Calculated properties

crystal & method & remark & d$_{TS}$(Zr-Br), breaking bond [Å] & length of the forming Al-Br bond in the transition state [Å] & magnitude of the imaginary frequency at the transition state in the rigid-slab approximation [cm⁻¹] & net Bader charge of the adsorbate at the transition state [e] \\
\hline
surface reaction Al(C$_2$H$_5$)$_2$* + ZrBr$_4$* → Al(C$_2$H$_5$)$_2$Br* + ZrBr$_3$* on Al-terminated D0_23-ZrAl$_3$(110) & rev-vdW-DF2 & a reactant or product has no intact minimum & 4.42 & 3.14 & 42 & -1.77 \\